{"formula": "triclinic Cu₄Zn₂Sn₂Se₇S", "sg": "P1", "case": "at 4.5 GPa", "xc": "r2SCAN", "lowest optical phonon frequency at Γ (imaginary shown as negative) [cm^-1]": 35.27}
{"formula": "cubic BaPdF₆ (barium hexafluoropalladate)", "sg": "Fm-3m", "xc": "GW (G₀W₀@r2SCAN)", "theoretical band-gap energy [eV]": 6.47}
{"formula": "tetragonal Sr₄Sb₂O", "sg": "I4mm", "case": "(001) biaxial strain, ε∥ = +2.4%, ε⊥ = 0", "xc": "DD-RSH-CAM", "theoretical band-gap energy [eV]": 1.82}
{"formula": "rhombohedral Mo₂N (dimolybdenum nitride)", "sg": "R-3m", "case": "at 2 GPa", "xc": "PBEsol", "theoretical band-gap energy [eV]": 0.00, "lab value": "Mo2N (phase not stated) at ambient pressure: band gap = 0 eV (a metal, no gap)"}
{"formula": "Sr2Ni3", "sg": "Immm", "xc": "r2SCAN", "volume per atom [Å3/atom]": 20.3}
{"formula": "rhombohedral As₂Sb₂S₃Te₃", "sg": "R-3m", "xc": "rVV10", "theoretical band-gap energy [eV]": 0.00}
{"formula": "zinc-blende AlAs", "sg": "F-43m", "case": "-1.5% biaxial strain in the (001) plane", "xc": "r2SCAN", "energy difference ΔE with respect to the unstrained lattice [meV atom⁻¹]": 3.998, "mean in-plane stress (negative in compression) [GPa]": -1.894}
{"formula": "trigonal VTaCSe₂", "sg": "P3m1", "xc": "r2SCAN+D3(BJ)", "enthalpy of formation [eV/atom]": -0.83}
{"formula": "tetragonal Mg-Ta-Ir compound MgTaIr₂", "sg": "I4/mmm", "xc": "HISS", "theoretical band-gap energy [eV]": 0.00}
{"formula": "tetragonal sodium mercury oxide (Na₂HgO₂)", "sg": "I4/mmm", "case": "-1.5% strain along [100], no Poisson relaxation", "xc": "GLLB-SC", "theoretical smallest valence-to-conduction band gap at the same k-point [eV]": 4.032}
{"formula": "orthorhombic Ga₂Al₃P₃Sb₂", "sg": "Imm2", "xc": "PBEsol", "remark": "doubtful", "orientationally averaged electronic relative permittivity εr,∞": 11.40, "average lattice thermal conductivity at 300 K [W/mK]": 19.25, "orientation-averaged phonon thermal conductivity at 300 K for isotopically pure material [W/mK]": 19.54, "mean long-wavelength refractive index": 3.377}
{"formula": "tetragonal Hf-Pd-Cu compound HfPd₂Cu", "sg": "I4/mmm", "xc": "r2SCAN+SOC", "volume per atom [Å3/atom]": 15.2}
{"formula": "hexagonal indium bismuth oxide (InBiO₂)", "sg": "P6₃/mmc", "case": "(11-20) biaxial strain, ε∥ = -3.6%, ε⊥ = 0", "xc": "HSE06", "density of states within about 0.2 eV of the Fermi energy [states/eV per atom]": 0.127, "energy difference ΔE with respect to the unstrained lattice [meV atom⁻¹]": 47.73, "mean in-plane stress (negative in compression) [GPa]": -14.10}
{"formula": "BAl4As4Sb", "sg": "I-4m2", "case": "+1.5% shear strain between [100] and [001]", "xc": "LDA", "theoretical smallest valence-to-conduction band gap at the same k-point [eV]": 0.457}
{"formula": "rhombohedral ZrGe₂N₄", "sg": "R3m", "xc": "HSEsol", "theoretical band-gap energy [eV]": 2.02}
{"formula": "IrAsTe", "sg": "Pmn21", "case": "-2% biaxial strain in the (100) plane", "xc": "PBEsol", "volume per atom [Å3/atom]": 19.8}
{"formula": "bismuthinite (bismuth sulfide)", "case": "+2.4% shear deformation between [010] and [100]", "xc": "HSE06+D3", "theoretical band-gap energy [eV]": 2.11, "lab value": "unstrained Bi2S3 (Pnma): band gap = 1.28 eV"}
{"formula": "tetragonal Li₂AgSO₄F", "sg": "P-42m", "xc": "r2SCAN", "enthalpy of formation [eV/atom]": -1.75}
{"formula": "BaSnF6", "sg": "R-3m", "case": "+1% uniaxial strain along [11-20]", "xc": "HSE06", "theoretical smallest valence-to-conduction band gap at the same k-point [eV]": 7.604, "energy difference ΔE with respect to the unstrained lattice [meV atom⁻¹]": 0.258, "uniaxial stress (+ tensile, − compressive) [GPa]": 0.530}
{"formula": "NiSn2", "sg": "Fm-3m", "xc": "MACE-MPA-0 (machine-learned potential)", "bulk modulus B [GPa]": 75}
{"formula": "orthorhombic AlInGa₂O₄F₄", "sg": "Amm2", "xc": "HSE06", "largest normal-mode wavenumber at the simulation cell's Brillouin-zone center [cm^-1]": 752.1, "energy relative to the composition-weighted average of AlGa₃O₄F₄ and AlIn₃O₄F₄ in their P3m1 forms [meV atom⁻¹]": 32.49}
{"formula": "monoclinic Y₂Se₃ (yttrium(III) selenide)", "sg": "C2/c", "xc": "r2SCAN+SOC", "remark": "doubtful: it includes the strain energy of another functional's geometry", "enthalpy of formation [eV/atom]": -2.19}
{"formula": "YSc2Ga3N6", "sg": "P-3m1", "case": "on the lattice of YSc2Al3N6", "xc": "rVV10", "theoretical smallest valence-to-conduction band gap at the same k-point [eV]": 0.791}
{"formula": "tetragonal InGa₃P₂Sb₂", "sg": "P-4m2", "case": "biaxial ε∥ = -1%, (001) plane", "xc": "PBEsol", "energy difference ΔE with respect to the unstrained lattice [meV atom⁻¹]": 1.546, "mean in-plane stress (negative in compression) [GPa]": -0.989}
{"formula": "tetragonal cesium rubidium magnesium selenide (CsRbMgSe₂)", "sg": "I-4m2", "xc": "optB88-vdW", "volume per atom [Å3/atom]": 36.8}
{"formula": "BeGaAlSe4", "sg": "I-4", "xc": "r2SCAN", "total (electronic + ionic) dielectric constant": 8.8}
{"formula": "rhombohedral magnesium cadmium sulfide (MgCd₄S₅)", "sg": "R3m", "case": "biaxial ε∥ = -1.2%, (11-20) plane", "xc": "r2SCAN", "theoretical band-gap energy [eV]": 1.80}
{"formula": "rhombohedral ZnAlSbTe", "sg": "R3m", "case": "-1% strain applied along the [1-100] axis", "xc": "LC-ωPBE", "theoretical smallest valence-to-conduction band gap at the same k-point [eV]": 6.352}
{"formula": "rhombohedral ScAl₂CNO", "sg": "R-3m", "case": "+3% strain applied along the [11-20] axis", "xc": "mBEEF", "theoretical smallest valence-to-conduction band gap at the same k-point [eV]": 1.054}
{"formula": "cubic magnesium gallium oxide (MgGa₅O₈)", "sg": "F-43m", "xc": "HISS", "volume per atom [Å3/atom]": 10.5}
{"formula": "rhombohedral Sr-Ni-Au-Zn compound SrNiAuZn", "sg": "R3m", "xc": "LDA", "enthalpy of formation [eV/atom]": -0.37}
{"formula": "triclinic Te₂O₂I₇Br", "sg": "P1", "case": "with the lattice vectors of W₂O₂I₇Br", "xc": "HSE06", "theoretical smallest valence-to-conduction band gap at the same k-point [eV]": 0.852}